[r²SCAN] SrNi₃ (space group R3̄m, #166): C11 = 198 GPa, C12 = 70.0 GPa, C13 = 15.2 GPa, C33 = 129 GPa, C44 = 13.7 GPa, C14 = 6.2 GPa
[r²SCAN] Pd₅AuGe (space group P4/mmm, #123): avg. Bader vol. (Pd) = 16.3 Å3, avg. Bader vol. (Au) = 17.9 Å3, avg. Bader vol. (Ge) = 12.1 Å3